HSE06 gives Ge$_4$SSe$_2$Te (Pm) a theoretical VBM–CBM gap of 0.98 eV.